Simulation summary

| crystal | case | functional | remark | log10 of the rate constant in s⁻¹ from the pre-reaction complex at 25 °C | log10(r/s⁻¹) for the per-bond rate r at 25 °C and an equilibrium gas pressure of 1 bar |
|---|---|---|---|---|---|
| low-k organosilicate glass (SiCOH) with a 2:3 CH3:Si ratio (Si27C18O45H54 supercell) | reaction Si-O + CH3OH → Si-OCH3 + H-O of one molecule with one Si-O bond, at one 1.63 Å bond selected for low transition-state and product energies, attacked Si coordinated by 4 O, leaving O by 2 Si, Si–O–Si angle 126° | transition-state theory on r2SCAN+rVV10 | not checked against measurements; the glass is a bond-switching model; may be several orders of magnitude too high; no tunnelling or back reaction | -8.1 | -8.2 |
| a-SiO2 (normal density, bond-switching model) | reaction Si-O + H2O → Si-OH + H-O of one molecule with one Si-O bond, scission of a representative 1.62 Å bond, with 4 O around the attacked silicon and 2 Si subtending 157° at the leaving oxygen | transition-state theory on r2SCAN+rVV10 | not checked against measurements; the glass is a bond-switching model; may be several orders of magnitude too high; rough, as the saddle's unstable mode wasn't resolved; no tunnelling or back reaction | -21.3 | -22.4 |